[r2SCAN] Au8Ag3 in C2/m, No. 12, +1.5% equibiaxial strain in (001) (remark: doubtful: the k-mesh, or the interpolation on it, may be too coarse): DOS within ~0.4 eV of E_F = 0.252 states/eV per atom
[AM05] Mo3Co3Pt2 in Pmm2, No. 25 (remark: doubtful: it includes the strain energy of another functional's geometry): enthalpy of formation = 0.03 eV atom⁻¹
[r2SCAN] Rb2InAuH6 in I4/mmm, No. 139: enthalpy of formation = -0.08 eV atom⁻¹
[PBEsol] CsZn4Bi2As in P4/mmm, No. 123 (remark: doubtful: the cell is unstable against strain in DFT): C11 = 19.30 GPa, C12 = 45.72 GPa, C13 = 23.82 GPa, C33 = 26.11 GPa, C44 = 15.45 GPa
[EAM (force field)] Pt5Au in P-62m, No. 189, with the lattice vectors of Pt5Cu: K_0 = 326 GPa
[PET-OMat-S (machine-learned potential)] NbMnC in P-62m, No. 189: lowest ω_opt(Γ) (< 0 if imaginary) = 186.4 cm-1
[PET-OMat-S (machine-learned potential)] PdPt4Ni3 in I4/mmm, No. 139, +1.5% equibiaxial strain in (110): strain energy per atom = 6.297 meV atom⁻¹, mean in-plane stress (negative in compression) = 4.799 GPa
[HSE06] PtZn2Cu4 in R3m, No. 160: DOS within ~0.2 eV of E_F = 0.281 states/eV per atom
[r2SCAN+rVV10] CdSnGe2P3As in P1, No. 1: DOS within ~0.2 eV of E_F = 0.097 states/eV per atom
[mBEEF] Ba2ZrS2Te2 in I4/mmm, -1.5% uniaxial strain along [001]: strain energy per atom = 1.632 meV atom⁻¹, stress along the uniaxial loading direction (positive for tension) = -0.995 GPa
[evGW@r2SCAN] Pb2HfSnO6 in P4/mmm: theoretical E_g (direct) = 3.000 eV, optical transition energy (median) = 7.041 eV
[r2SCAN-L] PbAs in C2/m, No. 12, -4.5% axial strain in the [001] direction: DOS within ~0.4 eV of E_F = 0.192 states/eV per atom